crystal  symmetry  method  remark  E_f [eV atom⁻¹]  expt.
CoAlRuCu  I4/mmm  DFT-r2SCAN  -  -0.17  -
LaRhH6  R-3m  SG4  -  -0.47  -
LaVO4  I41/a  DFT-HSE06  -  -3.12  -
Ti3WRu2  P4/mmm  DFT-HSE06  -  -0.63  -
NbAlCo4  F-43m  SOGGA  -  -0.27  -
NaRbTeSe  P3m1  DFT-HSE06  -  -0.83  -
HfSn3SSe7  P3m1  optB88-vdW  -  -0.60  -
MgHfNi2  Fm-3m  DFT-PBEsol  -  -0.34  -
Ag2PbI4  C2/m  rev-vdW-DF2  doubtful: it includes the strain energy of another functional's geometry  -0.60  -
PtPd2Al  I4/mcm  DFT-r2SCAN  -  -0.68  -
Zn2HgAsI3  Pm  DFT (LDA)  doubtful: it includes the strain energy of another functional's geometry  -0.51  -
Hf3TaN  Pm-3m  MS0  -  -0.70  -
Pb5S2Se3  Immm  PET-OMat-S (machine-learned potential)  -  -0.56  -
ordered Cs0.5Rb0.5Li2Bi  Pmm2  DFT-HSE06  -  -0.58  -
ordered Mg0.5Hg0.5InF5  P-1  DFT-r2SCAN  -  -2.71  -
TiCuAl  Imma  optB88-vdW  doubtful: it includes the strain energy of another functional's geometry  -0.31  -
HfZrRh2As2  P-4m2  DFT-HSE06  -  -1.27  -
Ba2BiI  R-3m  SG4  -  -1.35  -
CaIrO3-type MgSiO3  -  rSCAN  -  -2.89  MgSiO3 (enstatite, Pbca): formation enthalpy -1550 kJ/mol, or -3.2129 eV/atom (298 K)
Ga2AlB2Sb5  Cm  DFT-r2SCAN  -  0.10  -
CsRbInBr5  Pmmm  PBEsol+D3(BJ)  -  -1.59  -
AgPtNiZn  I-4m2  PET-OMat-S (machine-learned potential)  -  -0.12  -
Y4SiGe3  Cm  revTPSS  doubtful: it includes the strain energy of another functional's geometry  -1.02  -
BaReF6  R-3  r2SCAN+rVV10  doubtful: it includes the strain energy of another functional's geometry  -3.01  -
Fr3At2IBr3Cl3  Cm  AM05  doubtful: it includes the strain energy of another functional's geometry  -1.10  -
Pt5Ga  Cmmm  DFT-r2SCAN  -  -0.30  -
CdNbIr2  P4/mmm  DFT-PBEsol  -  -0.24  -
InFeVBr6  P312  DFT-PBEsol  not the ground state  -0.76  -
Rb2CaZnF6  Fm-3m  PET-MAD-S 1.6 (machine-learned potential)  -  -3.30  -
ordered Sc0.75Ga0.25N  Pmmm  DFT-PBEsol  -  -1.58  -
MnAu5  Cmmm  DFT-HSE06  -  -0.19  -
LuAlSi  Cmcm  DFT-r2SCAN  -  -0.64  -